Formula; System; Theory; Remark; Energy relative to the polar orthorhombic Pca2_1 phase [meV per formula unit]
Sc,Ta co-doped antipolar orthorhombic Pbca Hf0.5Zr0.5O2 with 6.25% Sc and 6.25% Ta on the cation sites; fully relaxed, single Hf14Zr14Sc2Ta2O64 SQS; PBEsol; not checked against measurements; -12.9
monoclinic P21/c phase of HfO2 with 12.5% of its cations replaced by Ce plane by plane in adjacent cation planes normal to a of the polar phase; σ = 0, Hf28Ce4O64 supercell; r2SCAN+rVV10; not checked against measurements; -23.0
monoclinic (P21/c) ZrO2 with Y on 12.5% of the cation sites and compensating vacancies on 3.12% of the O sites, with the dopants clustered on neighbouring sites; stress-free, Zr28Y4O62 cell; PBEsol; "not checked against measurements; the polar phase is strongly distorted"; -33.3
monoclinic Hf0.5Zr0.5O2, space group P21/c, doped with boron (6.25% of cation sites) and containing 1.56% compensating oxygen vacancies; fully relaxed, single Hf15Zr15B2O63 SQS; LDA; not checked against measurements; -44.6
monoclinic (P21/c) ZrO2 with Ni on 6.25% of the cation sites and compensating vacancies on 3.12% of the O sites; stress-free, one quasi-random Zr30Ni2O62 cell; LDA; not checked against measurements; -44.4
antipolar orthorhombic Pbca Hf0.5Zr0.5O2 with an antimony cation fraction of 12.5% and a compensating oxygen-vacancy concentration of 3.12% of O sites; fully relaxed, single Hf14Zr14Sb4O62 SQS; r²SCAN; not checked against measurements; 21.1
tetragonal (P42/nmc) HfO2 co-doped with Gd on 12.5% and Ti on 6.25% of the cation sites, with compensating vacancies on 3.12% of the O sites; fully relaxed, single Hf26Gd4Ti2O62 SQS; LDA; "the same calculation in r2SCAN+rVV10 missed its lab check; the polar phase is strongly distorted; the tetragonal cell is distorted, and is tetragonal only on average; nearer to cubic than to tetragonal"; -38.4
gadolinium-doped tetragonal ZrO2 (space group P42/nmc) with Gd on 18.8% of its cation sites and compensating vacancies on 4.69% of its O sites; fully relaxed, single Zr26Gd6O61 SQS; PBEsol; "the same calculation in r2SCAN+rVV10 missed its lab check; the polar phase is strongly distorted; a more distorted form of the stress-free polar phase is lower; nearer to cubic than to tetragonal"; -69.1
Gd/F co-doped o-HfO2 (nonpolar Pbcn, Gd on 3.12% of cation sites, F on 1.56% of anion sites); fully relaxed, single Hf31GdO63F SQS; PBEsol; not checked against measurements; 67.3
Y/Ta co-doped tetragonal HfO2 (P42/nmc) with 6.25% Y and 6.25% Ta on the cation sites; fully relaxed, single Hf28Y2Ta2O64 SQS; LDA; "the same calculation in r2SCAN+rVV10 missed its lab check; the tetragonal cell is distorted, and is tetragonal only on average"; 49.1
antipolar Pbca phase of HfO2 with 6.25% of the cations replaced by Gd, another 3.12% by Si and 1.56% of the O atoms removed for charge compensation; fully relaxed, single Hf29Gd2SiO63 SQS; PBEsol; not checked against measurements; -10.2
La,Ta co-doped antipolar orthorhombic Pbca ZrO2 with 3.12% La and 3.12% Ta on the cation sites; fully relaxed, single Zr30LaTaO64 SQS; LDA; not checked against measurements; -14.4
t-Hf0.5Zr0.5O2 (space group P42/nmc) with 6.25% Sn on cation sites and 1.56% uncompensated V_O per O site; fully relaxed, single Hf15Zr15Sn2O63 SQS; PBEsol; the same calculation in r2SCAN+rVV10 missed its lab check; 35.9
Lu,Ta co-doped antipolar orthorhombic Pbca Hf0.5Zr0.5O2 with 12.5% Lu and 12.5% Ta on the cation sites; fully relaxed, single Hf12Zr12Lu4Ta4O64 SQS; HSE06 on r2SCAN+rVV10 geometries; not checked against measurements; -9.6
Sr-doped t-ZrO2 (P42/nmc, 6.25% cation substitution, 3.12% of O sites vacant for charge compensation, dopants filling successive cation planes normal to the polar-phase c axis); σ = 0, Zr30Sr2O62 supercell; LDA; "the same calculation in r2SCAN+rVV10 missed its lab check; the tetragonal cell is distorted, and is tetragonal only on average"; -25.4
tetragonal (P42/nmc) ZrO2 with Dy on 18.8% of the cation sites and compensating vacancies on 4.69% of the O sites; stress-free, one quasi-random Zr26Dy6O61 cell; r²SCAN; "the same calculation in r2SCAN+rVV10 missed its lab check; the polar phase is strongly distorted; a more distorted form of the stress-free polar phase is lower; the tetragonal cell has distorted in this method; nearer to cubic than to tetragonal"; -66.3
non-polar orthorhombic (Pbcn) HfO2 with N on 6.25% of the anion sites and compensating vacancies on 3.12% of the O sites; σ = 0, Hf32O58N4 supercell; r²SCAN; not checked against measurements; 93.6
monoclinic (P21/c) ZrO2 with In on 6.25% of the cation sites and Ta on 6.25% of the cation sites; stress-free, one quasi-random Zr28In2Ta2O64 cell; HSE06 on r2SCAN+rVV10 geometries; not checked against measurements; -55.4
antipolar orthorhombic Pbca HfO2 with an erbium cation fraction of 18.8% and a compensating oxygen-vacancy concentration of 4.69% of O sites; fully relaxed, single Hf26Er6O61 SQS; r²SCAN; "not checked against measurements; the polar phase is strongly distorted; a more distorted form of the stress-free antipolar phase is lower"; -0.5
tetragonal HfO2 in P42/nmc with Si on 6.25% of cation sites, dopants filling adjacent cation planes in sequence, normal to b of the polar phase; σ = 0, Hf30Si2O64 supercell; PBEsol; the same calculation in r2SCAN+rVV10 missed its lab check; -27.2
P42/nmc tetragonal HfO2:(Sc,F), Sc on 3.12% of cation sites, F on 1.56% of anion sites; fully relaxed, single Hf31ScO63F SQS; PBEsol; the same calculation in r2SCAN+rVV10 missed its lab check; 77.1
antipolar orthorhombic Pbca HfO2 with a samarium cation fraction of 18.8% and a compensating oxygen-vacancy concentration of 4.69% of O sites; fully relaxed, single Hf26Sm6O61 SQS; HSE06 on r2SCAN+rVV10 geometries; "not checked against measurements; the polar phase is strongly distorted; a more distorted form of the stress-free antipolar phase is lower"; 8.3
tetragonal (P42/nmc) ZrO2 with Ga on 6.25% of the cation sites and Nb on 6.25% of the cation sites; stress-free, one quasi-random Zr28Ga2Nb2O64 cell; PBEsol; the same calculation in r2SCAN+rVV10 missed its lab check; 2.8
t-HfO2 (space group P42/nmc) with 3.12% Sn on cation sites and 3.12% uncompensated V_O per O site; fully relaxed, single Hf31SnO62 SQS; LDA; the same calculation in r2SCAN+rVV10 missed its lab check; 36.9
tetragonal (P42/nmc) Hf0.5Zr0.5O2 co-doped with La on 3.12% and Al on 3.12% of the cation sites, with compensating vacancies on 1.56% of the O sites; fully relaxed, single Hf15Zr15LaAlO63 SQS; PBEsol; "the same calculation in r2SCAN+rVV10 missed its lab check; the tetragonal cell is distorted, and is tetragonal only on average"; 1.8
manganese-doped tetragonal ZrO2 (space group P42/nmc) with Mn on 6.25% of its cation sites and compensating vacancies on 3.12% of its O sites; fully relaxed, single Zr30Mn2O62 SQS; HSE06 on r2SCAN+rVV10 geometries; the same calculation in r2SCAN+rVV10 missed its lab check; -4.2
ZrO2, orthorhombic Pbca, antipolar, V_O site fraction 4.69%, uncompensated; σ = 0, Zr32O61 supercell; PBEsol; not checked against measurements; -15.9
Ti-doped orthorhombic Pbcn Hf0.5Zr0.5O2 with 3.12% of cation sites doped; fully relaxed, single Zr16Hf15TiO64 SQS; r²SCAN; not checked against measurements; 37.7
antipolar Pbca phase of ZrO2 with 12.5% of the cations replaced by Y, another 6.25% by Ti and 3.12% of the O atoms removed for charge compensation; fully relaxed, single Zr26Y4Ti2O62 SQS; r2SCAN+rVV10; "not checked against measurements; the polar phase is strongly distorted"; -2.5
non-polar orthorhombic (Pbcn) HfO2 with Y on 12.5% of the cation sites and Ta on 12.5% of the cation sites; stress-free, one quasi-random Hf24Y4Ta4O64 cell; r2SCAN+rVV10; not checked against measurements; 46.5
antipolar orthorhombic Pbca ZrO2 with a bismuth cation fraction of 18.8% and a compensating oxygen-vacancy concentration of 4.69% of O sites; fully relaxed, single Zr26Bi6O61 SQS; HSE06 on r2SCAN+rVV10 geometries; "not checked against measurements; a more distorted form of the stress-free polar phase is lower"; 12.0
antipolar Pbca phase of Hf0.5Zr0.5O2 with 6.25% of the cations replaced by La, another 3.12% by Si and 1.56% of the O atoms removed for charge compensation; fully relaxed, single Zr15Hf14La2SiO63 SQS; r²SCAN; not checked against measurements; 3.6